First-principles data

Task: estimate the r2SCAN+rVV10 with HSE06 band edges result for a cubic antiperovskite Ca3PN(100)/trigonal BaMg2Sb2(10-11) junction.
Answer: valence-band offset (Ca3PN minus BaMg2Sb2) 0.314 eV and conduction-band offset (Ca3PN minus BaMg2Sb2) 0.766 eV

Task: estimate the r2SCAN+rVV10 with HSE06 band edges result for a cubic PbTiO3(110)/tetragonal SnO2(100) junction.
Answer: valence-band offset (PbTiO3 minus SnO2) 1.45 eV and conduction-band offset (PbTiO3 minus SnO2) 1.30 eV

Task: estimate the r2SCAN+rVV10 with HSE06 band edges result for a perovskite GdScO3(001)/rhombohedral BiFeO3(11-20) junction, fit 2 (remark: 4f levels left out).
Answer: valence-band offset (GdScO3 minus BiFeO3) -0.501 eV and conduction-band offset (GdScO3 minus BiFeO3) 2.40 eV

Q: What does r2SCAN+rVV10 with HSE06 band edges give for an orthorhombic KNbO3(010)/cubic SrTiO3(110) junction?
A: The valence-band offset (KNbO3 minus SrTiO3) is -0.332 eV and the conduction-band offset (KNbO3 minus SrTiO3) is -0.377 eV.

Q: What does r2SCAN+rVV10 with HSE06 band edges give for a cubic GaN(110)/hexagonal LiO(10-12) junction, fit 2?
A: The valence-band offset (GaN minus LiO) is 1.07 eV and the conduction-band offset (GaN minus LiO) is -0.283 eV.

Task: estimate the r2SCAN+rVV10 with HSE06 band edges result for a perovskite NdScO3(001)/tetragonal AlGaAs2(112) [zincblende (110)] junction, fit 4 (remark: 4f levels left out).
Answer: valence-band offset (NdScO3 minus AlGaAs2) -3.00 eV and conduction-band offset (NdScO3 minus AlGaAs2) 1.37 eV

Task: estimate the r2SCAN+rVV10 with HSE06 band edges result for a rhombohedral TlBiTe2(0001)/rhombohedral Al2O3(01-12) junction, fit 3.
Answer: valence-band offset (TlBiTe2 minus Al2O3) 3.47 eV and conduction-band offset (TlBiTe2 minus Al2O3) -4.53 eV

Q: What does r2SCAN+rVV10 with HSE06 band edges give for a cubic GeTe(100)/hexagonal Na3As(0001) junction, fit 2?
A: The valence-band offset (GeTe minus Na3As) is 0.626 eV and the conduction-band offset (GeTe minus Na3As) is 0.191 eV.

Q: What does r2SCAN+rVV10 with HSE06 band edges give for a rhombohedral GeSb2Te4(0001)/cubic CuCl(110) junction?
A: The valence-band offset (GeSb2Te4 minus CuCl) is 0.708 eV and the conduction-band offset (GeSb2Te4 minus CuCl) is -1.43 eV.

Task: estimate the r2SCAN+rVV10 with HSE06 band edges result for a tetragonal HgCdTe2(100) [zincblende (110)]/trigonal BeF2(10-11) junction.
Answer: valence-band offset (HgCdTe2 minus BeF2) 6.01 eV and conduction-band offset (HgCdTe2 minus BeF2) -4.62 eV

Task: estimate the r2SCAN+rVV10 with HSE06 band edges result for a tetragonal ZnGeP2(110)/cubic GaP(110) junction.
Answer: valence-band offset (ZnGeP2 minus GaP) 0.104 eV and conduction-band offset (ZnGeP2 minus GaP) -0.241 eV

Task: estimate the r2SCAN+rVV10 with HSE06 band edges result for Fm-3m NaBr(100) on F-43m CuI(100).
Answer: valence-band offset (NaBr minus CuI) -2.57 eV and conduction-band offset (NaBr minus CuI) 0.211 eV

Q: What does r2SCAN+rVV10 with HSE06 band edges give for a 6H SiC(0001)B/cubic ZnGa2O4(111) junction?
A: The valence-band offset (SiC minus ZnGa2O4) is 4.43 eV and the conduction-band offset (SiC minus ZnGa2O4) is 2.93 eV.

Task: estimate the r2SCAN+rVV10 with HSE06 band edges result for a cubic C(110)/cubic CdS(110) junction.
Answer: valence-band offset (C minus CdS) 0.156 eV and conduction-band offset (C minus CdS) 3.35 eV

Q: What does r2SCAN+rVV10 with HSE06 band edges give for a monoclinic As2Te3(001)/cubic Si(100) junction, fit 2?
A: The valence-band offset (As2Te3 minus Si) is 0.394 eV and the conduction-band offset (As2Te3 minus Si) is -0.0565 eV.

Task: estimate the r2SCAN+rVV10 with HSE06 band edges result for an orthorhombic P(010)/orthorhombic ZnGeN2(010) junction.
Answer: valence-band offset (P minus ZnGeN2) 2.37 eV and conduction-band offset (P minus ZnGeN2) -0.506 eV